Computed values

Formula, Space group, System, Theory, Remark, E_surf [J m-2]
Ta5Pt, C2/m, "(100) facet, 14.4 Å thick film", DFT (r2SCAN), -, 3.6
Ti2Pd3, Cmcm, "(110) facet, 8.9 Å thick film", SevenNet-0 (machine-learned potential), -, 1.3
Sc2ZnN, Cmcm, "(001) facet, 8.8 Å thick film", r2SCAN+D3(BJ), -, 1.8
Zr3AuC, Cmcm, "(110) facet, 6.5 Å thick film", MACE-MPA-0 (machine-learned potential), -, 1.9
HfNbTi3C5, I4mm, "(110) surface, 6.6 Å film", DFT-PBEsol, -, 1.8
RhIn2, Fm-3m, "(311) facet, 11.4 Å thick film", DFT (LDA), -, 1.4
Sc4AgZn, P4/mmm, "(110) facet, 4.6 Å thick film", mBEEF, doubtful: it includes the strain energy of another functional's geometry, 1.1
PdAg, P-6m2, "(11-20) surface, 8.4 Å film", PET-MAD-S 1.6 (machine-learned potential), -, 1.4
AgAl, P2_1/m, "(001) facet, 13.3 Å thick film", PET-OMat-S (machine-learned potential), -, 0.9
Pt4AuCu, P4/mmm, "(110) surface, 7.8 Å film", DFT (LDA), doubtful: it includes the strain energy of another functional's geometry, 2.4
PdAuIn, R-3m, "(11-20) facet, 8.8 Å thick film", r2SCAN+SOC, doubtful: it includes the strain energy of another functional's geometry, 0.8
TiNb5Mo6, Immm, "(001) facet, 6.8 Å thick film", hybrid DFT (HSE06), doubtful: it includes the strain energy of another functional's geometry, 2.9
Cs3Cl2Br, P-3m1, "(11-20) surface, 9.9 Å film", PET-OMat-S (machine-learned potential), -, 0.2
MnIr3, Pm-3m, "(111) facet, 6.5 Å thick film", r2SCAN+rVV10, doubtful: it includes the strain energy of another functional's geometry, 2.7
Zr2Nb, P4/nmm, "(100) facet, 8.3 Å thick film", optB88-vdW, doubtful: it includes the strain energy of another functional's geometry, 1.9
Pd4Ni2Ge2Si, Amm2, "(010) facet, 10.9 Å thick film", N12, doubtful: it includes the strain energy of another functional's geometry, 1.8
V2WMo2, R-3m, "(0001) surface, 8.9 Å film", r2SCAN+SOC, -, 3.3
Fe2Al3, I4/mmm, "(001) surface, 21.4 Å film", WC, doubtful: it includes the strain energy of another functional's geometry, 1.2
Sc2NS, P6_3/mmc, "(11-20) facet, 8.3 Å thick film", hybrid DFT (HSE06), doubtful: it includes the strain energy of another functional's geometry, 1.6
BeZnS2, Cm, "(11-20) facet, 7.2 Å thick film", DFT-PBEsol, -, 0.5
YScGa, P4/nmm, "(100) facet, 6.4 Å thick film", DFT-PBEsol, -, 1.3
La2SnO5, Pbam, "(010) surface, 9.7 Å film", HISS, doubtful: it includes the strain energy of another functional's geometry, 1.4
Ba2Ir2BGe2, C2/m, "(010) facet, 4.3 Å thick film", r2SCAN+SOC, doubtful: it includes the strain energy of another functional's geometry, 1.1
MoPt2, Immm, "(100) surface, 8.2 Å film", PET-MAD-S 1.6 (machine-learned potential), -, 2.7
FrK2CrO4, I-42m, "(100) facet, 6.4 Å thick film", DFT-PBEsol, -, 0.3
TaAu, P4/mmm, "(110) surface, 12.2 Å film", hybrid DFT (HSE06), doubtful: it includes the strain energy of another functional's geometry, 2.1
Mg4MnSTe4, I-4, "(100) facet, 9.8 Å thick film", PET-OMat-S+D3(BJ) (machine-learned potential), -, 0.7
Co3Ag2Cu2, I4mm, "(100) facet, 6.6 Å thick film", DFT (r2SCAN), doubtful: it includes the strain energy of another functional's geometry, 1.6
LaRuIn, P-62m, "(10-10) facet, 6.4 Å thick film", hybrid DFT (HSE06), doubtful: it includes the strain energy of another functional's geometry, 0.9
Sc2InS, R3m, "(11-20) facet, 8.8 Å thick film", hybrid DFT (HSE06), doubtful: it includes the strain energy of another functional's geometry, 1.1
Sc4O, Cmce, "(110) facet, 8.4 Å thick film", DFT-PBEsol, -, 1.6
Ca5Pd4Ag, P4/mmm, "(101) surface, 3.4 Å film", DFT (r2SCAN), -, 1.0